[rev-vdW-DF2] Zn5HgSe6 (space group P1): mean electron effective mass = 0.08 electron masses